Simulation summary

HSE06 run on (001)-oriented CsYbI₃ surface in Pnma, 8.3 Å thick (remark: 4f levels left out) finished: ionization energy = 6.93 eV
TASK run on (11-20)-oriented RbScS₂ surface in R-3m, 5.7 Å thick finished: ionization energy = 4.13 eV
r2SCAN run on (100)-oriented MgAg₂SiS₄ surface in I-42m, 8.2 Å thick finished: ionization energy = 5.83 eV
optB88-vdW run on LuTlPo2 in R-3m, (11-20) surface, 13.2 Å film finished: ionization energy = 4.36 eV
PBEsol run on KLi₂Sb, thin (010)-oriented layer, about 14 Å thick, orientation given in the ordered crystal's axes, with sodium in place of the outermost lithium finished: ionization energy = 2.04 eV
r2SCAN run on (010)-oriented ThTlTe₂Br surface in P2₁/m, 6.7 Å thick finished: ionization energy = 5.50 eV
r2SCAN run on valentinite (Sb₂O₃), (001) face, 8.1 Å thick finished: ionization energy = 5.73 eV
TASK run on CaPb₂O₂Cl₂, atomically thin sheet finished: ionization energy = 6.35 eV